Calculated properties

calcium lanthanum oxide (CaLa₂O₄) [Pnma], hole-type charge carriers; HSE06 + SOC; maximum power factor per unit relaxation time (PF/τ) at 300 K: 7.5 ×10¹⁰ W/(m K² s); maximum power factor per unit relaxation time (PF/τ) at 600 K: 12 ×10¹⁰ W/(m K² s); maximum power factor per unit relaxation time (PF/τ) at 900 K: 14 ×10¹⁰ W/(m K² s)